DFT results

* amorphous SiO2 with 4.1×10¹⁴ OH/cm², reaction O-H* + RuCp2 → O-Ru(C5H5)* + CpH (RuCp2 = bis(cyclopentadienyl)ruthenium) at a full inhibitor layer of bis(dimethylamino)dimethylsilane (bound by SiMe2(NMe2)2 + H* → SiC4H12N* + C2H7N; 2.1 per nm²), A = 1.45 nm², P = 10 Pa: transition-state theory on optB88-vdW//r2SCAN+rVV10 (remark: not checked against measurements; an unconfirmed saddle; one patch of a glass that a learned potential made; the slab has a lower form; with estimated vibrations) Ea(from adsorbed state, 250 °C) in the Arrhenius rate law 2.26 eV, log k (base 10, k in s⁻¹) for the surface reaction from the adsorbed state at 250 °C -10.2, base-10 logarithm of the reverse rate coefficient in s⁻¹ at 250 °C 7.3, log10 of the reaction probability per surface collision at 250 °C -18.5
* amorphous Si3N4 surface with 4.3 NH2 nm⁻² and 4.3 NH nm⁻², reaction N-H* + Ru(tmm)(CO)3 → N-Ru(CO)3(tmm·H)* (Ru(tmm)(CO)3 = tricarbonyl(trimethylenemethane)ruthenium) at a full inhibitor layer of HCOOH (bound by HCOOH + NH2* → CHO2* + NH3; 4.3 per nm²), A = 1.16 nm², P = 10 Pa: transition-state theory on optB88-vdW//r2SCAN+rVV10 (remark: not checked against measurements; from a constrained structure, not a true saddle; its edge-sharing tetrahedra may be unusually reactive; one patch of a glass that a learned potential made; the slab has a lower form; the true top may be higher; with estimated vibrations) Ea(from adsorbed state, 250 °C) in the Arrhenius rate law 1.37 eV, log k (base 10, k in s⁻¹) for the surface reaction from the adsorbed state at 250 °C 0.0, base-10 logarithm of the reverse rate coefficient in s⁻¹ at 250 °C 3.3, log10 of the site-normalised forward rate (s⁻¹) at 250 °C, reverse step neglected -6.8
* (2×1) oxygen-covered W(110) surface (½ ML in threefold sites), reaction Hf(NEtMe)4 → Hf(NEtMe)3* + NEtMe* (Hf(NEtMe)4 = tetrakis(ethylmethylamido)hafnium), A = 1.13 nm², P = 10 Pa: transition-state theory on r2SCAN+rVV10 (remark: this method missed its lab check on sticking probabilities; crowded by its periodic images) Ea(from adsorbed state, 250 °C) in the Arrhenius rate law 0.09 eV, log10(A / s⁻¹) for the reaction from the adsorbed state at 250 °C 12.8, log k (base 10, k in s⁻¹) for the surface reaction from the adsorbed state at 250 °C 12.0, base-10 logarithm of the reverse rate coefficient in s⁻¹ at 250 °C 4.5, log10 of the site-normalised forward rate (s⁻¹) at 250 °C, reverse step neglected 4.1
* clean Ru(0001), reaction Ru(EtCp)2 → C14H17Ru* + H* (by C-H scission; Ru(EtCp)2 = bis(ethylcyclopentadienyl)ruthenium) at a full inhibitor layer of iodoethane (bound by EtI → C2H4* + I* + ½ H2; 2.5 per nm²), less one molecule per cell,, A = 1.57 nm², P = 10 Pa: transition-state theory on optB88-vdW//r2SCAN+rVV10 (remark: not checked against measurements; with estimated vibrations) Ea(from adsorbed state, 250 °C) in the Arrhenius rate law 0.27 eV, log k (base 10, k in s⁻¹) for the surface reaction from the adsorbed state at 250 °C 10.5, base-10 logarithm of the reverse rate coefficient in s⁻¹ at 250 °C 6.4, log10 of the reaction probability per surface collision at 250 °C 0.0
* TiN(111), with a full layer of O in the places of the next N, and H on one O in three, reaction O-H* + TiCl4 → O-TiCl3* + HCl, 0.93 nm² cell, gas at 10 Pa: transition-state theory on optB88-vdW//r2SCAN+rVV10 (remark: r2SCAN+rVV10 missed its lab check on sticking probabilities; a structure isn't fully relaxed) Ea(from adsorbed state, 250 °C) in the Arrhenius rate law 0.44 eV, log k (base 10, k in s⁻¹) for the surface reaction from the adsorbed state at 250 °C 9.6, base-10 logarithm of the reverse rate coefficient in s⁻¹ at 250 °C 9.3, log10 of the reaction probability per surface collision at 250 °C -0.2
* clean Mo(110), reaction Mo(CO)6 → Mo(CO)5* + CO* at a full inhibitor layer of acetylacetone (enol) (bound by Hacac → C5H7O2* + ½ H2; 3.3 per nm²), A = 1.54 nm², P = 10 Pa: transition-state theory on r2SCAN+rVV10 (remark: not checked against measurements; from a constrained structure, not a true saddle; with estimated vibrations) Ea(from adsorbed state, 250 °C) in the Arrhenius rate law 1.22 eV, log10(A / s⁻¹) for the reaction from the adsorbed state at 250 °C 9.0, log k (base 10, k in s⁻¹) for the surface reaction from the adsorbed state at 250 °C -2.8, base-10 logarithm of the reverse rate coefficient in s⁻¹ at 250 °C 8.8, log10 of the site-normalised forward rate (s⁻¹) at 250 °C, reverse step neglected -11.6
* bare Cu(111), reaction HfCl4 → HfCl3* + Cl* at a full inhibitor layer of pyridine (bound by pyridine → C5H4N* + ½ H2; 4.7 per nm²), 1.48 nm² cell, gas at 10 Pa: transition-state theory on r2SCAN+rVV10 (remark: not checked against measurements; the inhibitors move aside, over an unknown barrier; with estimated vibrations) Ea(from adsorbed state, 250 °C) in the Arrhenius rate law 0.86 eV, log10(A / s⁻¹) for the reaction from the adsorbed state at 250 °C 12.7, log k (base 10, k in s⁻¹) for the surface reaction from the adsorbed state at 250 °C 4.5, base-10 logarithm of the reverse rate coefficient in s⁻¹ at 250 °C 10.4, log10 of the site-normalised forward rate (s⁻¹) at 250 °C, reverse step neglected -5.3
* amorphous Al2O3 with 7.2×10¹⁴ OH/cm², reaction O-H* + Mo(NMe2)4 → O-Mo(NMe2)3* + HNMe2 (Mo(NMe2)4 = tetrakis(dimethylamido)molybdenum) at a full inhibitor layer of (dimethylamino)trimethylsilane (bound by SiMe3(NMe2) + H* → SiC3H9* + C2H7N; 2.7 per nm²), less one molecule per cell,, A = 1.11 nm², P = 10 Pa: transition-state theory on HSE06-D3(BJ)//r2SCAN+rVV10 (remark: not checked against measurements; its electronic state is in doubt; one patch of a glass that a learned potential made; the slab has a lower form; with estimated vibrations) Ea(from adsorbed state, 250 °C) in the Arrhenius rate law 1.11 eV, log k (base 10, k in s⁻¹) for the surface reaction from the adsorbed state at 250 °C -0.5, base-10 logarithm of the reverse rate coefficient in s⁻¹ at 250 °C 6.4, log10 of the reaction probability per surface collision at 250 °C -10.5